compound	symmetry	system	method	result
GeSi₇	P4̄m2	(001) plane strained biaxially by +1.5%	DFT (LDA)	total energy per atom referenced to zero strain 4.601 meV/atom; average of the two in-plane principal stresses (tension taken as positive) 2.422 GPa
α-cristobalite silica	P4₁2₁2	(100) biaxial strain, ε∥ = +2%, ε⊥ = 0	DFT (r2SCAN)	total energy per atom referenced to zero strain 0.710 meV/atom; average of the two in-plane principal stresses (tension taken as positive) 0.795 GPa
Be₂STe	I4̄2d	(001) plane strained biaxially by +3.6%	DFT (PBEsol)	total energy per atom referenced to zero strain 17.36 meV/atom; average of the two in-plane principal stresses (tension taken as positive) 4.152 GPa
Hf2Ge	I4/mcm	+4.5% uniaxial strain along [100]	hybrid DFT (HSE06)	total energy per atom referenced to zero strain 24.66 meV/atom; uniaxial stress (+ tensile, − compressive) 9.217 GPa